Nb-In-Bi compound Nb3InBi (space group P4/nmm) by r2SCAN meta-GGA => formation enthalpy -0.1 eV atom⁻¹
Sr2RhO5 (strontium rhodium oxide) (space group Pna21), (100)-oriented surface by r2SCAN meta-GGA => E_surf 0.8 J/m^2
Nb5B3 (niobium boride) (space group Pmc21) by r2SCAN meta-GGA => net spin moment 0.0 μ_B/atom
Y-Zn-Ga-Bi compound YZn3GaBi4 (space group P3m1) by r2SCAN+rVV10 => net spin moment 0.0 μ_B/atom
Ca5Cs2ClF11 (space group Cmmm) by r2SCAN meta-GGA => shear modulus μ 22 GPa, Young's modulus E 59 GPa
InGaSb4 (indium gallium antimonide) (space group Pm) by r2SCAN+rVV10 => mass per unit volume 5.97 g/cm3, decomposition energy (negative if stable) 30 meV atom⁻¹, E_coh 2.92 eV atom⁻¹, electronic DOS g(EF) 0.03 per eV per atom
Sc-Zn-In compound ScZnIn (space group F-43m), (210)-oriented surface by r2SCAN meta-GGA => work function Φ 3.9 eV
Ca2Fe3RuSi4 (calcium iron ruthenium silicide) (space group P1), (001)-oriented surface by r2SCAN meta-GGA => E_surf 1.4 J/m^2
Mn-Al compound MnAl6 (space group Cmcm) by r2SCAN meta-GGA => site magnetic moment (max.) 1.63 Bohr magnetons, net magnetization 0.00 T, magnitude of the spin polarization at the Fermi level 0.00 %
Al(NO3)2F (space group P-1) by r2SCAN+rVV10 => mass per unit volume 2.62 g/cm3, decomposition energy (negative if stable) -6 meV atom⁻¹, E_coh 4.37 eV atom⁻¹
BaNi2Ge (barium nickel germanide) (space group Pmmn), (001)-oriented surface, no spin by r2SCAN meta-GGA => E_surf 0.5 J/m^2
Cu2RuS3 (space group Pca21) by r2SCAN+rVV10 => V/N 15 Å³ per atom
Al2HfSe5 (space group P3m1) by r2SCAN+rVV10 => V/N 24 Å³ per atom
Y4Be4B4O20H8 (space group P1) by r2SCAN+rVV10 => V/N 8 Å³ per atom
HgCd3Te4 (mercury cadmium telluride) (space group Pmn21) by r2SCAN+rVV10 => mass per unit volume 6.27 g/cm3, decomposition energy (negative if stable) 7 meV atom⁻¹, E_coh 2.25 eV atom⁻¹
D022 Pt3Ta (space group I4/mmm) by r2SCAN meta-GGA => bulk modulus B 288 GPa
Fr-Au compound FrAu (space group Pm-3m) by r2SCAN meta-GGA => formation enthalpy -0.3 eV atom⁻¹
andalusite-type Al2GeO5 by r2SCAN+U => net spin moment 0.0 μ_B/atom
ZrNb2N2 (zirconium niobium nitride) (space group P63/mmc), (20-21)-oriented surface by r2SCAN meta-GGA => E_surf 2.3 J/m^2
KCaLaGd2Y2O5Cl6 (space group Cm) by HSE06 hybrid DFT => calculated min. direct gap 1.14 eV
MgCr2ZrTe5 (magnesium chromium zirconium telluride) (space group P63mc) by r2SCAN+rVV10 (remark: the magnetic order is undecided) => net spin moment 0.8 μ_B/atom
Ru2Fe4TaTi2Ge3 (space group I4/mmm) by r2SCAN meta-GGA => shear modulus μ 121 GPa, Young's modulus E 303 GPa
Al2Hf3N5 (space group P3m1) by r2SCAN meta-GGA (remark: the magnetic order is undecided) => net spin moment 0.0 μ_B/atom
MgMo2Se7 (magnesium molybdenum selenide) (space group P21) by r2SCAN+rVV10 => calculated E_gap 0.9 eV
Nd2AlMoO6 (neodymium aluminum molybdenum oxide) (space group P21/c) by r2SCAN meta-GGA => formation enthalpy -3.1 eV atom⁻¹
Ag3InHfO5 (silver indium hafnium oxide) (space group P31m) by r2SCAN meta-GGA => formation enthalpy -1.7 eV atom⁻¹
rhodochrosite (manganese carbonate) by r2SCAN+U => net spin moment 0.0 μ_B/atom
Sc2VN3 (scandium vanadium nitride) (space group Immm) by DFT (PBEsol) => V/N 10 Å³ per atom
Sn2FeCd2MgO8 (space group Pmc21) by r2SCAN+U => site magnetic moment (max.) 3.46 Bohr magnetons, net magnetization 0.00 T, E(lowest non-FM order) − E(FM) -5 meV per magnetic atom
CrHfO5 (chromium hafnium oxide) (space group P-1) by r2SCAN+rVV10 => mass per unit volume 5.61 g/cm3, decomposition energy (negative if stable) -8 meV atom⁻¹, E_coh 6.16 eV atom⁻¹
Ti3Mn4AlH (titanium manganese aluminum hydride) (space group Pmmm) by r2SCAN meta-GGA => site magnetic moment (max.) 3.21 Bohr magnetons, net magnetization 0.78 T, magnitude of the spin polarization at the Fermi level 26 %
AgMoAsS (space group P63mc) by r2SCAN+rVV10 => net spin moment 0.0 μ_B/atom